Calculated properties

HSE06 on r2SCAN geometries predicts that a recoil event initiated on the tellurium sublattice of Sb2Te3 (tetradymite structure, 6-fold coordinated by Sb, 140-atom supercell at 0 K, r2SCAN+rVV10 lattice constants, recoil ~3° from [0001] and 48° from a bond direction, impact parameter 2.4 Å with the Sb atom 2.1 Å ahead, single trajectory at 10.9 eV recoil energy) (remark: not checked against measurements) has a stored energy of the relaxed damage of 3.11 eV.
r2SCAN molecular dynamics gives a recoil event initiated on the gallium sublattice of gallium phosphide (GaP) in F-43m, #216 (PKA bonded to 4 P, 144-atom supercell, 0 K, recoil along [0.34 0.92 -1], 49° from the direction to a bonded neighbor, impact parameter 1.0 Å relative to the Ga atom 3.7 Å ahead) (remark: not checked against measurements) a stored energy of the relaxed damage for a recoil energy of 11.9 eV of 6.43 eV.
RPBE on r2SCAN geometries gives a recoiling N atom in Si2N2O (sinoite structure, axes c < b < a, bonded to 3 Si, 200-atom cell at 0 K, kicked along [-0.17 1 -0.64], 54° from pointing at a bonded neighbour, on a line that passes 1.4 Å from the Si atom 1.0 Å ahead, one trajectory after a recoil of 17.2 eV) (remark: not checked against measurements) a stored energy of the relaxed damage of 6.64 eV.
DFT-r2SCAN predicts that a recoil event initiated on the oxygen sublattice of hafnium oxide (HfO2) (192-atom baddeleyite supercell (monoclinic, a < b < c, β = 99°) at 0 K, recoiling atom bonded to 3 Hf, launched along [-0.48 0.21 1] 46° away from a bonded-neighbour direction, passing the O atom 2.5 Å ahead at 1.1 Å, one trajectory, recoil energy 88.7 eV) (remark: not checked against measurements) has a stored energy of the relaxed damage of 5.07 eV.
HSE06 on r2SCAN geometries gives a recoil event initiated on the fluorine sublattice of aluminum fluoride (AlF3) (176-atom α-AlF3 supercell at 0 K, knock-on atom bonded to 2 Al, direction [-0.74 -0.26 1 0.58], angle to nearest bond 97°, miss distance 0.1 Å at the F atom 2.9 Å ahead, single MD run after a 24.8 eV kick) (remark: not checked against measurements) a stored energy of the relaxed damage of 5.57 eV.
HSE06 on r2SCAN geometries predicts that a recoil event initiated on the gallium sublattice of ordered In0.5Ga0.5As (ZB with CuAu ordering, 4 As nearest neighbours, 144-atom cell, 0 K, PKA direction [-0.41 -1 -0.02], 41° off the nearest-neighbour bond, straight-line miss distance 1.3 Å at the As atom 4.7 Å ahead, single run at 24.8 eV) (remark: not checked against measurements) has a stored energy of the relaxed damage of 5.66 eV.
DFT-r2SCAN predicts that a recoil event initiated on the boron sublattice of BN (hexagonal BN structure, atom with 3 N neighbours, 192 atoms at 0 K, lattice from r2SCAN+rVV10, recoil direction [0.37 -1 0.63 0.62] (58° from a bond), passing 0.6 Å from the N atom 4.1 Å along the path, one run with a 39.1 eV recoil) (remark: not checked against measurements; run without spin, though a magnetic state lies lower) has a stored energy of the relaxed damage of 15.92 eV.
HSE06 on r2SCAN geometries predicts that a recoil event initiated on the aluminum sublattice of aluminum nitride (AlN) in P6_3mc, #186 (wurtzite phase, primary knock-on atom with 4 N nearest neighbors, 192-atom simulation cell, T = 0 K, initial velocity along [-0.73 1 -0.27 -0.28], 43° from the vector to a nearest neighbor, aimed 1.0 Å wide of the N atom 3.5 Å ahead, one 88.7 eV recoil event) (remark: not checked against measurements) has a stored energy of the relaxed damage of 7.45 eV.
PBEsol on r2SCAN geometries gives a recoiling N atom in GaN in P63mc (wurtzite structure, bonded to 4 Ga, 192-atom cell at 0 K, kicked along [0.19 0.81 -1 0.17], 14° from pointing at a bonded neighbour, on a line that passes 0.5 Å from the Ga atom 1.9 Å ahead, one trajectory after a recoil of 20.6 eV) (remark: not checked against measurements) a stored energy of the relaxed damage of 5.82 eV.